Computed values

[PBE+D3(BJ)] Bi2BrI5 [Cm, #8], neutral Br self-interstitial, supercell size: 24 atoms, reference: pure elements (remark: doubtful): formation energy E_f = 0.4 eV